{"compound": "PbTe2", "space_group": "Pa-3, No. 205", "method": "DFT (r2SCAN)", "calculated lowest direct bandgap [eV]": 0.82}
{"compound": "Cu2HgTiTe4", "space_group": "P-42m, No. 111", "system": "temperature: 600, bands: hse06, carriers: holes, doping: 19", "method": "strained cells' stresses (r²SCAN)", "longitudinal (P-wave) modulus fed into AMSET [GPa]": 50}
{"compound": "InAlTe2", "space_group": "P63mc, No. 186", "system": "carriers: holes", "method": "PBEsol, with HSE06's band energies", "μp along the axis of maximum hole mobility, from full matrix elements [cm2/V·s]": 360, "hole mobility perpendicular to the c axis in a tetragonal, trigonal or hexagonal crystal [cm2/V·s]": 110, "mobility of holes in the c direction for tetragonal, trigonal or hexagonal symmetry [cm2/V·s]": 360, "weighted hole mobility μ(m*_DOS/me)^(3/2) [cm2/V·s]": 62, "momentum relaxation time τm for holes [fs]": 38, "thermopower magnitude at a hole density of 10¹⁸ cm⁻³ from the same model [uV/K]": 360}
{"compound": "Ni11GaGe6O24", "space_group": "P-3m1, No. 164", "method": "DFT (r2SCAN)", "bulk modulus B [GPa]": 206}
{"compound": "Fe3Co2Ir3", "space_group": "P4mm", "method": "DFT (r2SCAN)", "theoretical density [g cm⁻³]": 13.78, "energy relative to competing phases [meV/atom]": 68, "cohesive energy [eV per atom]": 5.70, "DOS(EF) [per eV per atom]": 0.49}
{"compound": "Ti3Nb2C3N2", "space_group": "R-3m, No. 166", "system": "spin-orbit: if heavy", "method": "isotropic Eliashberg theory in r²SCAN", "superconducting transition temperature from isotropic Eliashberg theory [K]": 9.9}
{"compound": "CdAlSbSe", "space_group": "Pmn21, No. 31", "system": "(010) facet", "method": "r²SCAN+rVV10", "surface energy per unit area [J m-2]": 0.40}
{"compound": "Rb4SnO4", "space_group": "P-1, No. 2", "method": "DFT (r2SCAN)", "ΔHf [eV per atom]": -1.62}
{"compound": "Al5O6(NO2)(OH)2", "space_group": "P-1, No. 2", "method": "r²SCAN+rVV10", "net magnetic moment μ [Bohr magnetons per atom]": 0.00}
{"compound": "Y2Sc2Te3Se2S2", "space_group": "P2/m, No. 10", "method": "DFT (r2SCAN)", "theoretical density [g cm⁻³]": 4.46, "energy relative to competing phases [meV/atom]": 95, "cohesive energy [eV per atom]": 4.82}
{"compound": "MgZn3O4", "space_group": "Pm-3m, No. 221", "system": "temperature: 300", "method": "hybrid DFT (HSE06)", "κL along the highest-κL direction (BTE, HSE06, 300 K) [W/mK]": 12.43, "isotropic average of κl at room temperature in the absence of isotopic disorder (HSE06 Boltzmann transport calculation) [W/mK]": 12.58, "relative weight of the four-phonon channel in the scattering of phonons that carry heat, from HSE06-based Boltzmann transport at room temperature [%]": 14.0, "κ-weighted median phonon MFP (HSE06, BTE, 300 K) [nm]": 176.5, "HSE06 lattice thermal conductivity in the a direction at room temperature from the phonon BTE [W/mK]": 12.43, "bb component of the lattice thermal conductivity tensor at room temperature (BTE with HSE06 force constants) [W/mK]": 12.43}
{"compound": "Na2Hg7", "space_group": "R-3m, No. 166", "system": "non-spin-polarized", "method": "DFT (r2SCAN)", "theoretical density [g cm⁻³]": 10.79, "cohesive energy [eV per atom]": 0.78, "DOS(EF) [per eV per atom]": 0.359}
{"compound": "MgTi2N3", "space_group": "P-3m1, No. 164", "method": "DFT (r2SCAN)", "theoretical density [g cm⁻³]": 4.65, "energy relative to competing phases [meV/atom]": 0, "cohesive energy [eV per atom]": 5.94, "DOS(EF) [per eV per atom]": 0.25}
{"compound": "Zr3NiRuRhIn3", "space_group": "P-6, No. 174", "system": "(11-21) facet, non-spin-polarized", "method": "DFT (r2SCAN)", "surface energy per unit area [J m-2]": 1.50}
{"compound": "Li2IrH3", "space_group": "Immm, No. 71", "method": "DFT (PBEsol)", "ΔHf [eV per atom]": -0.38}
{"compound": "GaGeTe", "space_group": "R-3m", "system": "carriers: both", "method": "hybrid DFT (HSE06)", "smallest vertical energy difference, up to 5 eV, between the electron band and the next band near the conduction band edge in HSE06 [eV]": 0.56, "hole mass mh along the lowest-mass direction with the HSE06 hybrid functional [mₑ]": 0.10, "HSE06 hole effective mass along the heaviest direction [mₑ]": 0.55, "assured valence-band density of states effective mass at the HSE06 level [mₑ]": 0.27, "valence-band Nv*K* at the HSE06 level": 1.4, "assured valence-band Fermi surface complexity factor Nv*K* from HSE06": 1.4}
{"compound": "Be2PO3N", "space_group": "P21/m, No. 11", "method": "DFT (r2SCAN)", "calculated VBM–CBM gap [eV]": 5.43}
{"compound": "Zr4N3Cl2", "space_group": "P-3m1, No. 164", "method": "r²SCAN+D4", "energy relative to competing phases [meV/atom]": 25, "DOS(EF) [per eV per atom]": 0.49}
{"compound": "YBiO3", "space_group": "P4/nmm", "method": "r²SCAN+rVV10", "elastic shear modulus [GPa]": 43, "Young modulus [GPa]": 106}
{"compound": "FeAlO3", "space_group": "R3c, No. 161", "system": "(11-20) facet", "method": "r²SCAN+U", "surface energy per unit area [J m-2]": 1.82}
{"compound": "Cu3Sn2Si3P6", "space_group": "I-43m, No. 217", "method": "DFT (PBEsol)", "calculated lowest direct bandgap [eV]": 0.21}
{"compound": "LiBe2NbO4", "space_group": "P63/mmc, No. 194", "method": "DFT (r2SCAN)", "net magnetic moment μ [Bohr magnetons per atom]": 0.00}
{"compound": "rhombohedral aluminium carbide", "method": "full matrix elements in PBEsol, on HSE06's bands", "electron mobility calculated with full electron–phonon matrix elements [cm2/V·s]": 290}
{"compound": "LaAuSc2Te6", "space_group": "Cmc21, No. 36", "method": "DFT (r2SCAN)", "bulk modulus B [GPa]": 30}